Computed values

Calculations on AsLiSSe (space group Cm) (-1% biaxial strain in the (100) plane) with SCAN (remark: doubtful) yield a mean electron effective mass of 0.11 electron masses.